Simulation summary

[DFT-LDA] HgGeSb2 (#160): density of states within about 0.2 eV of the Fermi level = 0.314 states/eV per atom, mean Fermi velocity = 5.003 10⁵ m/s
[WC] Mo, (110) film, about 9 Å thick, with W for the outermost Mo: density of states within about 0.2 eV of the Fermi level = 0.748 states/eV per atom
[DFT-LDA] orthorhombic TiNiSi (Pnma), (100) surface, 6.2 Å film: density of states within about 0.2 eV of the Fermi level = 0.874 states/eV per atom
[PW91] KFe2As2 (#139), (101) facet, 3.6 Å thick film: density of states within about 0.2 eV of the Fermi level = 0.657 states/eV per atom, spin polarisation near the Fermi level = -67.26 %, largest spin moment on one atom = 2.101 μB
[DFT (PBEsol)] 4H-Ag (#194), (0001) facet, 16.4 Å thick film: density of states within about 0.2 eV of the Fermi level = 0.291 states/eV per atom
[r2SCAN+rVV10] Cu3Ti-type Cu3Sn, (100) facet, 6.4 Å thick film: density of states within about 0.2 eV of the Fermi level = 0.358 states/eV per atom
[DFT (PBEsol)] rutile CrO2: density of states within about 0.2 eV of the Fermi level = 0.255 states/eV per atom, spin polarisation near the Fermi level = 100 %, largest spin moment on one atom = 1.717 μB
[r2SCAN+rVV10] Ti4NbRu5 (#83), (101) facet, 11.2 Å thick film: density of states within about 0.2 eV of the Fermi level = 0.617 states/eV per atom
[DFT (PBEsol)] Sn3Si2CGe4 (#44) (remark: doubtful): density of states within about 0.2 eV of the Fermi level = 0.061 states/eV per atom
[PBE+D3(BJ)] 1T-TiSe2 (#164), two-dimensional crystal, 2 monolayers: density of states within about 0.2 eV of the Fermi level = 0.284 states/eV per atom
[DFT (PBEsol)] TaW (P2/m), (010) surface, 15.9 Å film: density of states within about 0.2 eV of the Fermi level = 0.823 states/eV per atom
[DFT-LDA] Hf2As2BrI (#25), two-dimensional crystal, 2 monolayers: density of states within about 0.2 eV of the Fermi level = 0.106 states/eV per atom
[DFT (PBEsol)] Ir4Pt (#87), (110) facet, 8.6 Å thick film: density of states within about 0.2 eV of the Fermi level = 1.177 states/eV per atom
[DFT (PBEsol)] TiNiCuZn (#99): density of states within about 0.2 eV of the Fermi level = 0.722 states/eV per atom, mean Fermi velocity = 3.108 10⁵ m/s
[DFT (PBEsol)] NiSi2 (#164): density of states within about 0.2 eV of the Fermi level = 0.289 states/eV per atom, mean Fermi velocity = 9.671 10⁵ m/s
[DFT (PBEsol)] LaRu2P2 (#139), (101) facet, 11.3 Å thick film: density of states within about 0.2 eV of the Fermi level = 0.704 states/eV per atom
[DFT (PBEsol)] NiAs-type VP (P63/mmc), (10-10) surface, 10.7 Å film: density of states within about 0.2 eV of the Fermi level = 0.878 states/eV per atom
[DFT (PBEsol)] AuCdSb (F-43m): density of states within about 0.2 eV of the Fermi level = 0.307 states/eV per atom, mean Fermi velocity = 8.931 10⁵ m/s
[revPBE] TaWSi4 (#65): density of states within about 0.2 eV of the Fermi level = 0.234 states/eV per atom
[DFT (PBE)] Hf2Ag (#139), (100) facet, 8.0 Å thick film: density of states within about 0.2 eV of the Fermi level = 1.010 states/eV per atom
[PBE+D3(BJ)] La2C2IBr (Cm), sheet, 2 layers: density of states within about 0.2 eV of the Fermi level = 0.334 states/eV per atom
[DFT (r2SCAN)] Ta2TiVC4 (#12), (010) facet, 4.6 Å thick film: density of states within about 0.2 eV of the Fermi level = 0.496 states/eV per atom
[DFT-LDA] SnGeSe4 (#10): density of states within about 0.2 eV of the Fermi level = 0.213 states/eV per atom
[DFT (PBEsol)] Ti4C3N (#166), (11-20) facet, 4.5 Å thick film: density of states within about 0.2 eV of the Fermi level = 0.501 states/eV per atom
[DFT-LDA] face-centered cubic Al, (311) facet, 6.1 Å thick film: density of states within about 0.2 eV of the Fermi level = 0.363 states/eV per atom
[r2SCAN+D3(BJ)] YBr (#164), two-dimensional crystal, 3 monolayers: density of states within about 0.2 eV of the Fermi level = 1.384 states/eV per atom
[DFT (PBEsol)] Ni3S2 (#155): density of states within about 0.2 eV of the Fermi level = 0.384 states/eV per atom
[DFT (PBEsol)] tetragonal CuZr2, (001) facet, 5.5 Å thick film: density of states within about 0.2 eV of the Fermi level = 2.000 states/eV per atom
[DFT (PBEsol)] Re2Cr (P-3m1): density of states within about 0.2 eV of the Fermi level = 1.110 states/eV per atom
[DFT (PBE)] TiMoN2 (#187), (11-20) facet, 5.7 Å thick film: density of states within about 0.2 eV of the Fermi level = 0.731 states/eV per atom
[DFT (PBE)] Ti2GaAl (#47): density of states within about 0.2 eV of the Fermi level = 0.832 states/eV per atom, shear modulus (Hill average) = 70.28 GPa, Young's modulus (Hill average) = 175.4 GPa
[DFT (r2SCAN)] AgAl3, (100) film, about 10 Å thick ({111} on the underlying cubic axes): density of states within about 0.2 eV of the Fermi level = 0.335 states/eV per atom